formula	system	functional	remark	average fluorine–aluminum distance for the bonds that attach the adsorbate to the surface [Å]	average sulfur–aluminum distance for the bonds that attach the adsorbate to the surface [Å]	average Bader partial charge of the largest surface-bound fragment of a molecule [e]	change in the cell's dipole moment from the uninhibited surface (positive if its positive end points outward) [e Å]
OH-terminated amorphous Al2O3 (7.2 OH nm⁻²)	inhibitor layer of CF3C2H4SH (bound by CF3C2H4SH + OH* → C3H4SF3* + H2O), inhibitor coverage 0.9 nm⁻² (molecules), 1.11 nm² cell	r²SCAN+rVV10	one patch of a glass that a learned potential made; the slab has a lower form	2.38	2.42	-0.78	-0.19